DFT results

layered hexagonal (held flat) AlN with Ca on 8.33% of the cation sites and Zr on 8.33% of the cation sites, stress-free, one quasi-random Al40Ca4Zr4N48 cell by PBEsol (remark: not checked against measurements) → E − E_wz 152.5 meV per formula unit
vacuum-separated HfO₂ (011) slab containing 8 cation planes and constructed from the non-centrosymmetric orthorhombic structure (space group Pca2_1), polarization along c, per 37 Å² cell: 4 H₂O on each side, 1 H⁺ removed from the positive side and added to the negative side by PBEsol on r2SCAN+rVV10 geometries (remark: not checked against measurements; some molecules are loosely bound and turn easily; sensitive to the arrangement of H) → vacuum-level shift on going from the negatively to the positively polarised face 1.46 eV
indium gallium zinc oxide InGaZnO₄ (P2/m), complex formed by an O monovacancy and H at an interstitial site, +1 charge state, Ga and Zn arranged in ordered rows, O site with distances O–Ga 1.88–2.15 Å (×2) and O–Zn 1.97 Å (×2) by r2SCAN → mean Bader charge per atom for 2 O atoms lying 2.9 Å from the defect center -1.27 e, mean Bader charge per atom for 2 O atoms lying 3.2 Å from the defect center -1.30 e, QTAIM charge of a single In atom 3.3 Å away from the defect centre 1.94 e, mean Bader charge per atom for 2 O atoms lying 3.3 Å from the defect center -1.30 e, QTAIM charge of a single O atom 4.4 Å away from the defect centre -1.31 e
a-SiO₂ with a Si-CH₃ coverage of 4.1 nm⁻², inhibitor layer of aniline (bound by aniline → C6H6N* + H*, opening a bond of the surface), 1.45 nm² supercell by HSE06-D3(BJ)//r2SCAN+rVV10 (remark: r2SCAN+rVV10 missed its lab check on layers' densities and losses; one patch of a glass that a learned potential made; sensitive to the site; the slab may have a lower form; this layer may not form) → reaction energy per added molecule from 0 to 0.7 per nm² -1.39 eV, reaction energy per added molecule from 0.7 to 1.4 per nm² -0.74 eV, reaction energy per added molecule from 1.4 to 2.1 per nm² -0.67 eV, reaction energy per added molecule from 2.1 to 2.8 per nm² -0.11 eV, reaction energy per added molecule from 2.8 to 3.4 per nm² 0.56 eV
H at an O vacancy site in amorphous In Ga oxide with In and Ga in the atomic ratio 1:1, H bound to Ga/In at 1.61/2.07 Å, q = 0, no O closer to H than the one at 2.57 Å by r2SCAN (remark: a learned potential made the glass) → Bader atomic charge of H -0.46 e
BH₂OH adsorbed on the Mo(321) surface by detailed balance with unit sticking on optB88-vdW//rev-vdW-DF2 (remark: the same calculation in rev-vdW-DF2 missed its lab check on binding energies) → log10 of the desorption rate constant in s⁻¹ at 200 °C -3.4, log10 of the desorption rate constant in s⁻¹ at 300 °C 0.2, log10 of the desorption rate constant in s⁻¹ at 400 °C 2.7
hexagonal InN, P on the N site, defect charge q = 0, n_def = 1 × 10^20 cm^-3, T = 300 K, RTA solution by PBEsol (partly with r2SCAN force constants) + T-matrix and Boltzmann transport (remark: the same calculation in r2SCAN missed its lab check; the host's gap nearly or wholly closes in this functional) → phonon frequency f_50 at 50% of the accumulated κ_ph 1.9 THz, phonon MFP Λ at κ_cum/κ_L = 50% 210 nm
(Ga, H) co-doped anatase TiO₂ (2 Ga_Ti + 2 H_i in 8 f.u.), stress-free P21 structure, lowest-energy arrangement identified by r2SCAN+rVV10 (remark: not checked against measurements) → O character of the VBM 0.97, Ti contribution to the conduction band minimum 0.98
clean rutile SnO₂(110) surface, ligand transfer O* + SOCl2 → O-SOCl* + Cl*, which hands Cl to a top Sn atom (originally bonded to 5 O), 1.29 nm² surface cell by r2SCAN+rVV10 (remark: sensitive to the slab's thickness) → atomic charge of the reacting Sn atom at the transition state from Bader analysis 2.53 e, atomic charge of the reacting O atom at the transition state from Bader analysis -1.20 e, atomic charge of the reacting S atom at the transition state from Bader analysis 1.82 e, atomic charge of the reacting Cl atom at the transition state from Bader analysis -0.43 e
gas-phase dissociation AlCl(SMe) → Al(SMe) + Cl by CCSD(T)//ωB97X-D3(BJ) (remark: not checked against measurements) → bond strength (BDE, 0 K) 3.30 eV
aqueous protolytic equilibrium [Ru(NH₃)₅(H₂O)]²⁺ ⇄ [Ru(NH₃)₅(OH)]⁺ + H⁺ by PBE0-D3(BJ)/SMD//B3LYP-D4 with no outer waters and a literature proton hydration energy (remark: the same calculation in ωB97M-V/SMD missed its lab check; the method's mean absolute error on like measurements is 4.1 log units) → acid dissociation exponent at 25 °C 16.8
neutral hydrolysis of the Ge-F bond of [GeF₄-F]⁻ in water, associative pathway in pure water, 3 extra explicit H2O by PBE0-D3(BJ)/SMD//B3LYP-D4 (remark: this method missed its lab check; in ωB97M-V/SMD it lies below a neighboring minimum, so is no barrier from that side) → Gibbs free energy of the second transition state (H transfer) relative to the separated reactants at 25 °C -18.2 kJ/mol